Q: What does DD-PBE0 on HSE06 geometries give for Zr on Hf's site next to a vacancy of O in monoclinic HfO2 (P21/c) (charge +1, spin 1/2, on the O site with 3 Hf at a mean 2.08 Å, about C1 symmetry, nucleus: O with 4 Hf at 2.11 to 2.31 Å, 4.39 Å from the atom with the most spin)?
A: The isotropic hyperfine parameter a for ¹⁷O is -12.1 MHz, the A_dip(¹⁷O) (A∥ = A_iso + 2A_dip) is -4.19 MHz, the oxygen-17 quadrupole coupling constant (QCC) is -0.75 MHz and the spin density integrated over the atom's Voronoi cell is 0.065 electrons.

Q: What does DD-PBE0 on HSE06 geometries give for Rh on Al's site in α-Al2O3 (R-3c) (charge +2, spin 1, about C1 symmetry, nucleus: O with 3 Al at 1.91 to 2.08 Å and 1 Rh at 1.94 Å, 1.94 Å from the atom with the most spin)?
A: The isotropic hyperfine parameter a for ¹⁷O is -2.65 MHz, the A_dip(¹⁷O) (A∥ = A_iso + 2A_dip) is -4.12 MHz, the oxygen-17 quadrupole coupling constant (QCC) is -4.69 MHz and the spin density integrated over the atom's Voronoi cell is 0.069 electrons.

Q: What does r²SCAN on HSE06 geometries give for La on Zr's site next to W on Hf's site in HfZrO4 (Pc) (polar orthorhombic phase, Hf and Zr in alternate (001) planes, charge -2, spin 3/2, about C1 symmetry, nucleus: O with 1 Hf at 2.05 Å, 1 W at 2.11 Å, 1 Zr at 2.18 Å and 1 La at 2.83 Å, 2.11 Å from the atom with the most spin) (remark: in a test radical the isotropic part was over 25% off the all-electron value)?
A: The isotropic hyperfine parameter a for ¹⁷O is -4.97 MHz and the A_dip(¹⁷O) (A∥ = A_iso + 2A_dip) is 1.77 MHz.

Q: What does r²SCAN on HSE06 geometries give for Hg_{Mg} in magnesium monoxide (Fm-3m) (charge +1, spin 1/2, about D4h symmetry, nucleus: O with 5 Mg at 1.99 to 2.12 Å and 1 Hg at 2.29 Å, 2.29 Å from the atom with the most spin, mean of 2 alike) (remark: in a test radical the isotropic part was over 25% off the all-electron value)?
A: The isotropic hyperfine parameter a for ¹⁷O is 9.87 MHz and the A_dip(¹⁷O) (A∥ = A_iso + 2A_dip) is 1.77 MHz.